DFT results

* amorphous HfO2 with 6.7 OH per nm², MoO2Cl2 adsorbed, 1.19 nm² cell, gas at 10 Pa: transition-state theory on ωB97M-V//r2SCAN+rVV10 (remark: not checked against measurements; one patch of a glass that a learned potential made) base-10 logarithm of the equilibrium fractional coverage of the intact adsorbate at 250 °C, without reactions 0.0
* Si(110), with one H on each top Si atom, BCl3 adsorbed, 1.25 nm² cell, gas at 10 Pa: transition-state theory on rev-vdW-DF2//r2SCAN+rVV10 (remark: not checked against measurements) base-10 logarithm of the equilibrium fractional coverage of the intact adsorbate at 250 °C, without reactions -9.3
* amorphous Ta2O5 surface with an OH density of 4.7 nm⁻², MoO2Cl2 adsorbed on a full inhibitor layer of acetic acid (bound by AcOH + OH* → C2H3O2* + H2O; 3.9 per nm²), less one molecule per cell,, 1.27 nm² supercell, gas pressure 10 Pa: transition-state theory on HSE06-D3(BJ)//r2SCAN+rVV10 (remark: not checked against measurements; one patch of a glass that a learned potential made; the slab has a lower form; with estimated vibrations) base-10 logarithm of the equilibrium fractional coverage of the intact adsorbate at 400 °C, without reactions -0.6
* amorphous SiO2 with 4.1 OH per nm², carrying the product of O-H* + Mo(C6H6)2 → O-Mo(C6H6)(C6H6·H)*, H2 adsorbed, 1.45 nm² supercell, gas pressure 10 Pa: transition-state theory on rev-vdW-DF2//r2SCAN+rVV10 (remark: not checked against measurements; one patch of a glass that a learned potential made; the precursor's own reaction is doubtful; the slab has a lower form) base-10 logarithm of the equilibrium fractional coverage of the intact adsorbate at 250 °C, without reactions -8.1
* bare Ru(0001), tetrakis(dimethylamido)hafnium adsorbed on a full inhibitor layer of N,N-dimethylaniline (bound by PhNMe2 → C8H10N* + ½ H2; 1.9 per nm²), 1.57 nm² cell, gas at 10 Pa: transition-state theory on optB88-vdW//r2SCAN+rVV10 (remark: not checked against measurements; with estimated vibrations) base-10 logarithm of the equilibrium fractional coverage of the intact adsorbate at 250 °C, without reactions -6.0
* amorphous Al2O3 surface with an OH density of 7.2 nm⁻², 1,2,4-triazole adsorbed, 1.11 nm² supercell, gas pressure 10 Pa: transition-state theory on ωB97M-V//r2SCAN+rVV10 (remark: not checked against measurements; includes a surface proton's move; one patch of a glass that a learned potential made; the slab has a lower form) base-10 logarithm of the equilibrium fractional coverage of the intact adsorbate at 250 °C, without reactions -0.1
* clean (111) surface of copper, (cyclopentadienyl)tris(dimethylamido)hafnium adsorbed on a full inhibitor layer of diethyl sulfide (bound by Et2S → C4H9S* + ½ H2; 2.7 per nm²), less one molecule per cell,, 1.48 nm² supercell, gas pressure 10 Pa: transition-state theory on optB88-vdW//r2SCAN+rVV10 (remark: not checked against measurements; with estimated vibrations) base-10 logarithm of the equilibrium fractional coverage of the intact adsorbate at 250 °C, without reactions -4.8
* bare C54-TiSi2(001), HfCl4 adsorbed on a full inhibitor layer of 3-hexyne (bound by hexyne → C6H9* + H*; 2.6 per nm²), 1.57 nm² cell, gas at 10 Pa: transition-state theory on rev-vdW-DF2//r2SCAN+rVV10 (remark: not checked against measurements; the slab has a lower form; with estimated vibrations) base-10 logarithm of the equilibrium fractional coverage of the intact adsorbate at 250 °C, without reactions -9.9